First-principles data

crystal	system	theory	remark	lowest principal static permittivity	middle principal static permittivity	highest principal static permittivity
8-formula-unit BaTiO$_3$ perovskite supercell with 2 Na substituted for Ba and 2 Ta for Ti	single special quasi-random structure, zero-stress relaxed, space group Cm (No. 8), pseudocubic axes with a ≤ b ≤ c, monodomain, 0 K, constant-strain conditions	DFT-PBEsol	the same calculation in r2SCAN+rVV10 missed its lab check; the cell is polar, so this may be a frozen ferroelectric's response	41.0	69.2	103
anatase cell of 12 TiO$_2$ units with 4 of its Ti sites occupied by V and 1 left vacant	minimum-energy configuration among those examined, no residual stress, sp. gr. P1, anatase parent-cell axes (a ≤ b), monodomain at constant strain and 0 K	r2SCAN+rVV10 with PBEsol's Born charges and ε∞	this method missed its lab check; the cell is polar, so this may be a frozen ferroelectric's response	23.8	45.5	70.9